With SevenNet-0 (machine-learned potential), we obtain for YSbTe4 (P-6m2) (at 3 GPa) a volume per atom of 31.8 Å3/atom.
With GGA-PBEsol, we obtain for Co8Nb3Ta (R3m) a calculated electronic band gap of 0.00 eV.
With GGA-PBE, we obtain for Mo4W (Fmmm) (+2% (001) biaxial strain) a volume per atom of 16.2 Å3/atom.
With PET-OMAD-S (machine-learned potential), we obtain for CdHg5S3Te3 (P3m1) an elastic constant C44 of 11.29 GPa, a ν_VRH of 0.369, a polycrystalline longitudinal sound velocity of 2.942 km/s, a transverse wave speed cT in a polycrystalline solid of 1.341 km/s and a θD from elastic constants of 145.2 K.
With GGA-PBE, we obtain for C2VZr (R-3m) ([11-20] axis strained by -3.6%, remaining dimensions unchanged) an average nearest-neighbour interatomic distance of 2.141 angstrom, a shortest C–neighbor distance in the first coordination shell of 2.098 angstrom and a maximum first-shell C–neighbour separation r_max of 2.296 angstrom.
Calculations on NiPS3 (C2/m) (+1% (001) biaxial strain) with r²SCAN (remark: doubtful) yield an electron band mass of 1.80 mₑ.
With GGA-PBE, we obtain for LiNaNbO6Ta (R3) an orientationally averaged effective hole mass (harmonic average) of 2.945 mₑ.
With PET-OMAD-S (machine-learned potential), we obtain for CNbOW (P3m1) a lowest q = 0 optical phonon frequency ν_opt (minus sign if imaginary) of 79.25 cm^-1.
Calculations on vacancy-ordered double perovskite Cl6K2Ti with revPBE yield a calculated Eg (direct) of 2.161 eV.
With MACE-MPA-0 (machine-learned potential), we obtain for SiSn (C2/c) (-0.5% (001) biaxial strain) (remark: without LO-TO splitting) a highest phonon wavenumber at q = 0 (without LO–TO splitting) of 390 cm^-1.
With GGA-PBEsol, we obtain for ClCuInP (I212121) (+2% (001) biaxial strain) an a-axis lattice constant of 5.794 angstrom, a b of 6.062 angstrom, a ρ_calc of 4.451 g/cm^3, an average nearest-neighbour interatomic distance of 2.353 angstrom, a shortest P–neighbor distance in the first coordination shell of 2.212 angstrom and a maximum first-shell P–neighbour separation r_max of 2.484 angstrom.
Calculations on O6Pb2TiZr (P4/mmm) (pressurized to 3 GPa) with GGA-PBEsol yield a calculated electronic band gap of 1.61 eV.
In experiments on unstrained CdTe (F-43m), the electron mass is 0.11 m_e (298 K). Calculations on hexagonal CdTe (-3% (0001) biaxial strain) with GGA-PBEsol yield an electron band mass of 0.06 mₑ.
Calculations on α-Ga4GeO8 (-2% (010) biaxial strain) with PBE+D3 yield an orientationally averaged effective hole mass (harmonic average) of 3.158 mₑ.
With r²SCAN, we obtain for NiPdPt2Si4 (Pm) (pressurized to 4 GPa) a volume per atom of 14.0 Å3/atom.
Calculations on GeSi (P3m1) (-1% strain applied along the [0001] axis) with GGA-PBEsol yield a mean transverse normal strain of 0.175 %.